Simulation summary

Calculations on Ag<sub>3</sub>AuCd<sub>2</sub>O<sub>8</sub> [P-1] (-1.2% biaxial strain in the (010) plane) with r²SCAN (remark: doubtful) yield a mean electron mass of 2.76 m_e.
Calculations on Ti<sub>4</sub>WCu<sub>3</sub> [P4/mmm] (-3% biaxial strain in the (100) plane) with r²SCAN yield a density of states within about 0.2 eV of the Fermi level of 0.850 states/eV per atom, a spin polarisation near the Fermi level of 5.61 %, a largest spin moment on one atom of 0.736 μB, an energy relative to the unstrained cell of 14.08 meV/atom and a mean in-plane stress, positive in tension of -4.290 GPa.